| Crystal | Symmetry | Method | Result |
|---|---|---|---|
| tetragonal Pd4RuSc5 | P4/mmm, no. 123 | DFT-PBEsol | C33 188.6 GPa; C44 51.53 GPa; Poisson's ratio (Voigt–Reuss–Hill average) 0.330; polycrystalline P-wave velocity 5.201 km/s; isotropic aggregate VS 2.622 km/s; elastic-constant Debye temperature TD 339.9 K |
| cubic AlFeNbMg | F-43m, no. 216 | DFT-PBEsol | bulk modulus 149 GPa |
| Cu3BiO4 | P63/mmc | PBEsol+DMFT | largest persistent d-electron local moment in the paramagnet 0.037 μB; instantaneous d-shell moment (maximum over sites) 0.311 μB; quasiparticle mass enhancement 1/Z 1.018 |
| Ru3Zn | Imm2 | MACE-MPA-0 (machine-learned potential) | bulk modulus 210 GPa |